Calculated properties

Task: estimate the r²SCAN result for rocksalt yttrium mononitride (-1.5% [001] uniaxial strain).
Answer: elastic strain energy 3.288 meV per atom and applied uniaxial stress (σ > 0 for tension) -4.920 GPa

Task: estimate the HISS result for AlB2-type ZrB2 (P6/mmm) (+3% shear strain between [0001] and [1-100]).
Answer: wavenumber of the lowest-lying optical phonon at the Brillouin zone centre (negative if imaginary) 457.1 cm⁻¹

Q: What does PET-OMat-S (machine-learned potential) give for RuNi2Cu (P-6m2) (biaxially strained by +1% in the (11-20) plane) (remark: without LO-TO splitting)?
A: The highest Γ-point phonon frequency is 262 cm⁻¹.

Task: estimate the HSE06 result for YAsTe (P4/nmm) (cell parameters taken from ScAsTe).
Answer: wavenumber of the lowest-lying optical phonon at the Brillouin zone centre (negative if imaginary) -81.54 cm⁻¹

Q: What does optB88-vdW give for Ag2GaBSe4 (I-4) (remark: doubtful: it includes the strain energy of another functional's geometry)?
A: The E_f is -0.23 eV/atom.

Task: estimate the PBEsol result for chalcopyrite MgSiAs2 (I-42d) (-0.8% biaxial strain in the (100) plane).
Answer: mean atomic volume 23.2 Å³ per atom

Task: estimate the PBEsol result for ordered Mg0.5Cd0.25Zn0.25O (P-4m2) (under an applied pressure of 6 GPa) (remark: without LO-TO splitting).
Answer: highest Γ-point phonon frequency 637 cm⁻¹

Q: What does HSE06 give for Cs4RbCuO2Te (P4/mmm)?
A: The calculated electronic band gap is 1.96 eV.

Q: What does OFR2 give for ZrTiAs2 (R-3m)?
A: The E_f is -1.06 eV/atom.

Experimentally, Ba2SiO4 (Pnma) has a density of 5.4 g/cm³.
Task: estimate the HSE06 result for Ba2SiO4 (P21/m).
Answer: cell length a 5.845 Å, lattice parameter b 5.722 Å, lattice constant c 7.792 Å, density ρ 4.799 g/cm3, mean nearest-neighbour distance 1.923 Å and ∠(a, c) of the conventional cell 103.1 deg

Task: estimate the r2SCAN+rVV10 result for Ta3WCo2 (Fmm2) (biaxially strained by -0.75% in the (001) plane).
Answer: mean atomic volume 14.7 Å³ per atom

Task: estimate the PBEsol result for BaBiSe3 (C2/m).
Answer: CBM effective mass 0.17 m0

Task: estimate the r2SCAN+D3(BJ) result for Be2Ge2PAs3 (C2).
Answer: calculated electronic band gap 0.91 eV

Task: estimate the r2SCAN+rVV10 result for Sn3Se3S2Te (P1).
Answer: mean atomic volume 26.5 Å³ per atom

Q: What does AM05 give for BaPt3Cu2 (P6/mmm)?
A: The mean atomic volume is 17.6 Å³ per atom.

Task: estimate the PBEsol result for ordered SrMgZnSi1.5Ge0.5 (C2).
Answer: wavenumber of the lowest-lying optical phonon at the Brillouin zone centre (negative if imaginary) 80.01 cm⁻¹